Computed values

orthorhombic MoN (Pnma), chlorine trapped by the molybdenum vacancy, Cl with 5 Mo and 6 N neighbors, host N shifted to off-lattice positions / r2SCAN / shortest Cl-Mo distance 2.34 Å / shortest Cl-N distance 2.68 Å / distance of Cl from the nearest ideal N site (a vacated one) 0.38 Å / distance of Cl from the nearest vacated Mo site 1.8 Å